Calculated properties

We ran HISS on Bi₄Se₂S [R3̄m, no. 166] (external pressure of 1.5 GPa) and found that its computed band gap is 0.0 eV.

When TaMoW2 [Fm-3m] (on the lattice of TaNbW2) is calculated with PBEsol+DMFT, the largest lasting moment of a d shell in the paramagnet is 0.061 μB, the largest instantaneous moment of a d shell is 1.737 μB and the mass enhancement of the quasiparticles is 1.023.

We ran v2-sregTM on 3C-Ag (uniaxially strained by -0.8% along [111]) and found that its density of states within about 0.2 eV of the Fermi level is 0.269 states/eV per atom, its mean Fermi velocity is 14.03 10⁵ m/s, its Drude plasma energy (mean over directions) is 9.068 eV, its Drude plasma energy (in the basal plane) is 9.051 eV, its Drude plasma energy (along c) is 9.101 eV and its resistivity times mean free path, ρλ (mean over directions) is 8.565 10⁻¹⁶ Ω m². Experiment gives unstrained Ag (Fm-3m) a plasma energy of 9.2 eV (optical constants), a plasma energy of 9.01 eV and a plasma energy of 9.2 eV (Drude fit with constant interband permittivity).

When La₂NiAs₂ [I4/mmm, no. 139] is calculated with MACE-MPA-0 (machine-learned potential), the lowest optical phonon at the zone centre (negative if imaginary) is 43.53 cm⁻¹.